formula & space group & functional & V/N [A^3/atom] \\
\hline
MgCdSnSeS2 & Cm & r²SCAN+D3(BJ)-ATM & 21.6 \\